DFT results

crystal	space group	theory	result
Al₂GaCo₃	P4/mmm, tetragonal	LDA	volume 11.0 Å³/atom
SnInPt₁₀	C2/m, monoclinic	GGA-PBEsol	longitudinal speed of sound in a polycrystal 4.082 km/s; transverse speed of sound in a polycrystal 1.709 km/s; elastic Debye temperature 229.9 K